Crystal; Case; Theory; Remark; Shortest edge of the pseudocubic cell [Å]; Middle edge of the pseudocubic cell [Å]; Longest edge of the pseudocubic cell [Å]
tetragonal (P42/nmc) HfO2 with Y on 12.5% of the cation sites and Mo on 6.25% of the cation sites; stress-free, one quasi-random Hf26Y4Mo2O64 cell; HSE06; "not checked against measurements; the tetragonal cell is distorted, and is tetragonal only on average"; 5.092; 5.116; 5.206
La-substituted Pbca HfO2 (antipolar orthorhombic), La/(all cations) = 6.25%, compensating O vacancy site fraction = 1.56%; polar-phase (001) in-plane lattice, ε∥ = 0%, this phase in its lowest-energy epitaxial orientation, single quasirandom Hf30La2O63 supercell; r2SCAN; not checked against measurements; 5.057; 5.095; 5.281
monoclinic (P21/c) Hf0.5Zr0.5O2 where Al occupies 6.25% of the cation sites and H occupies 3.12% of the anion sites; fully relaxed, single Hf15Zr15Al2O62H2 SQS; r2SCAN; not checked against measurements; 5.137; 5.161; 5.298
tetragonal ZrO2 in P42/nmc with Mg at 3.12% of the cation sites, compensating O vacancies at 1.56% and non-compensating O vacancies at 1.56% of the O sites; fully relaxed, single Zr31MgO62 SQS; LDA; not checked against measurements; 5.026; 5.026; 5.098
antipolar Pbca polymorph of ZrO2 co-substituted with yttrium (3.12% of metal sites) and gadolinium (3.12% of metal sites) and compensated by oxygen vacancies (1.56% of oxygen sites); fully relaxed, single Zr30YGdO63 SQS; PBEsol; not checked against measurements; 5.039; 5.101; 5.261
tetragonal (P42/nmc) HfO2 with Sr on 3.12% of the cation sites and Mo on 3.12% of the cation sites; stress-free, one quasi-random Hf30SrMoO64 cell; r2SCAN+rVV10; "not checked against measurements; the tetragonal cell is distorted, and is tetragonal only on average"; 5.068; 5.076; 5.205
C:ZrO2 (antipolar Pbca, C on 3.12% of anion sites, compensating V_O on 3.12% of O sites); no external stress, supercell composition Zr32C2O60; PBEsol; not checked against measurements; 5.054; 5.097; 5.223
O-deficient orthorhombic Pca2_1 Hf0.5Zr0.5O2 with uncompensated vacancies on 1.56% of the O sites; polar-phase (111) in-plane lattice, ε∥ = +2%, this phase in its lowest-energy epitaxial orientation, single quasirandom Hf16Zr16O63 supercell; r2SCAN+rVV10; not checked against measurements; 5.082; 5.089; 5.298
tetragonal (P42/nmc) HfO2 co-doped with 6.25 at.% Y and 6.25 at.% P (cation basis); fully relaxed, single Hf28Y2P2O64 SQS; r2SCAN+rVV10; "not checked against measurements; the tetragonal cell is distorted, and is tetragonal only on average"; 5.060; 5.093; 5.173
tetragonal (P42/nmc) Hf0.75Zr0.25O2 with Ti on 6.25% of the cation sites; stress-free, one quasi-random Hf23Zr7Ti2O64 cell; PBEsol; not checked against measurements; 5.050; 5.050; 5.181
Nd-doped tetragonal (P42/nmc) HfO2 with Nd on 6.25% of cation sites and compensating vacancies on 1.56% of O sites; polar-phase (111) in-plane lattice, ε∥ = -2%, this phase in its lowest-energy epitaxial orientation, single quasirandom Hf30Nd2O63 supercell; r2SCAN+rVV10; "not checked against measurements; the tetragonal cell is distorted, and is tetragonal only on average"; 5.072; 5.094; 5.145
P21/c monoclinic phase of HfO2 with Ce dopants occupying 12.5% of cation sites; polar-phase (001) in-plane lattice, ε∥ = -2%, this phase in its lowest-energy epitaxial orientation, single quasirandom Hf28Ce4O64 supercell; r2SCAN+rVV10; "not checked against measurements; the monoclinic phase is strongly distorted"; 4.971; 5.167; 5.441